Simulation summary

a-InGaZnO4 obtained at a quenching rate of 270 K ps⁻¹, In atom (bonded to 4 O; 2.84 Å from the defect) at an O vacancy holding two H (charge +2; as one H on metal and a hydroxyl; the missing O was bonded to 2 Ga and 1 Zn; nearest metals Ga at 1.8 Å, Zn at 1.9 Å, Ga at 2.4 Å, In at 2.8 Å and Zn at 3.6 Å)
functional: r2SCAN meta-GGA
remark: not checked against measurements; a learned potential made the glass; includes a lasting rearrangement of the glass; without the cell's charged background, about 0.2 eV higher per unit of positive charge; with the core hole its sign may differ
ΔE_B(In 1s, initial state) with respect to the pristine-film In average: 0.43 eV
initial-state ΔBE(In 1s) vs. the same atom without the defect: 0.04 eV